DFT (PBEsol) predicts that Sr3SSe2 (P-3m1, No. 164) has an elastic constant C13 of 32.57 GPa, an elastic constant C33 of 78.33 GPa, an elastic constant C44 of 39.53 GPa, a Poisson's ratio (Hill average) of 0.235, a longitudinal speed of sound in a polycrystal of 4.511 km/s and a transverse speed of sound in a polycrystal of 2.656 km/s.